DFT results

Compound; Symmetry; Method; Result
Bi2VO5; I4mm, tetragonal; r²SCAN+U+rVV10; crystal density 8.24 g/cc
CdZrO3; Pnma; r2SCAN meta-GGA; "crystal density 6.62 g/cc; energy relative to competing phases 39 meV/atom; E_coh per atom 5.77 eV per atom"
Mn3O5; C2/c; r²SCAN+U+rVV10; "crystal density 5.02 g/cc; energy relative to competing phases 43 meV/atom; DOS at EF 0.23 per eV per atom"
Rb2LiTaO4; I-4; G0W0 with spin-orbit coupling; calculated bandgap 6.78 eV